[r2SCAN] Sr₄PtN (strontium platinum nitride) (C2/c): reflectance dip wavelength = 400 nm, minimum reflectance of the dip = 25 %